| Compound | Space group | Theory | Computed electronic band gap [eV] |
|---|---|---|---|
| K2Sb4S7 | C2/c | HSE06 | 2.08 |
| Be5Si2N6 | Pmma | HSE06 | 4.27 |
| Ca2OCl2 | P21/c | HSE06 | 5.74 |
| ordered SiTe0.5S0.5 | P1 | r2SCAN+rVV10 | 0.69 |